Calculated properties

CsSr2UO5 (Immm) by r2SCAN+U => average Bader volume per Cs atom 33.4 Å^3, average Bader volume per Sr atom 17.9 Å^3, average Bader volume per U atom 15.0 Å^3, average Bader volume per O atom 16.4 Å^3
tetragonal CsKGeBr4 (I4mm, No. 107) by r2SCAN+rVV10 => principal EFG component Vzz at the Cs site -0.54 ×10²¹ V/m², η of the EFG at Cs 0.00, Cs quadrupolar coupling constant CQ (absolute value) 0.045 MHz, Cs NQR frequency ν_NQR (highest line) 0.010 MHz, principal EFG component Vzz at the K site -0.95 ×10²¹ V/m², η of the EFG at K 0.00
tetragonal Sr2CrWO6 (I4/mmm, No. 139) by HSE => computed Eg^dir 0.85 eV
V2WRu (P4/mmm) by r²SCAN => hyperbolic bandwidth 0.00 eV, average interband contribution to Im(ε) in the 800–2500 nm range 68
tetragonal Mg2AuSn (P4/mmm, No. 123) by r²SCAN => C_abs/V of a small sphere in water (400–700 nm) 12 μm²/μm³, C_abs/V of a small sphere in water (700–1350 nm) 1.2 μm²/μm³
monoclinic Ba3B6O11F2 (P2_1, No. 4) by r²SCAN => linear pressure coefficient of Eg 71.3 meV/GPa, computed dE_g/d ln V -6.42 eV, computed direct band gap deformation potential ∂Eg,dir/∂ln V -6.42 eV, K 90.0 GPa
tetragonal CePaAsN2 (I4mm, No. 107) by r²SCAN => heat of formation -1.76 eV/atom
orthorhombic Ba4Pd5As5 (Cmcm, No. 63) by r²SCAN => minimum palladium–arsenic bond distance d_min 2.50 angstrom, minimum barium–palladium bond distance d_min 3.38 angstrom
orthorhombic Rb2Mg3GeAs4 (C222, No. 21) by r²SCAN => r²SCAN energy gap without spin-orbit interaction 0.90 eV
cubic perovskite cesium calcium fluoride by r2SCAN shifted to the HSE06 gap => direct absorption onset at α = 10 μm⁻¹ 10.05 eV, absorption coefficient at 589 nm from direct transitions 0.00 per μm, maximum theoretical PV efficiency for a 0.5-micrometer-thick absorber (direct absorption only) 0.0 %
tetragonal Ca2MgCu4Si3 (P-4m2, No. 115) by r²SCAN => cell volume per atom 16.8 Å^3/atom
monoclinic Ag2ZnSnTeS3 (Cm, No. 8) by HSE => computed Eg 0.91 eV